Simulation summary

At the DFT (r2SCAN) level, monoclinic Br$_{3}$ClHgK$_{2}$ [Cm] shows an electron effective mass of 0.41 electron masses.
According to DFT-PBEsol, orthorhombic Au$_{2}$S$_{3}$Si [Cmc2$_{1}$] has a density of 6.198 g/cm³, a mean distance to the nearest neighbour of 2.200 Å, a lattice constant a of 12.23 Å, a lattice constant b of 7.783 Å, a lattice constant c of 5.834 Å and a mean distance from the Au site to its 4 nearest neighbours of 2.620 Å.
According to DFT-PBEsol, Ga9NAs8 [P31m] (+2.4% biaxial strain in the (10-10) plane, other dimensions held) (remark: doubtful: differences from other cells or methods may come from unequal k-meshes, smearings or other settings; without LO-TO splitting) has a highest zone-center phonon of 434 cm⁻¹.
At the DFT (LDA) level, trigonal C$_{4}$GeMoW$_{2}$ [P3m1] ((11-20)-plane biaxial strain: +1%) shows a calculated band gap of 0.0 eV.
At the MACE-MPA-0 (machine-learned potential) level, NbVTa2 [Fm-3m] shows a formation energy of 0.0 eV per atom.
At the HISS level, LaH2Br [R-3m] (at 4.5 GPa) shows a calculated smallest direct gap of 4.045 eV.
According to r2SCAN+D3(BJ), monoclinic GePbS$_{6}$Se$_{2}$Zr$_{2}$ [Cm] ((100)-plane biaxial strain: +1%) has a longest distance from Zr to its first shell of neighbours of 2.879 Å and a strain normal to the (100) plane of -1.079 %.
At the PET-MAD-S 1.6 (machine-learned potential) level, ScLa2Y [I-4m2] shows an elastic constant C11 of 34.37 GPa, an elastic constant C12 of 36.90 GPa, an elastic constant C13 of 28.26 GPa, an elastic constant C33 of 44.81 GPa and an elastic constant C44 of 20.98 GPa.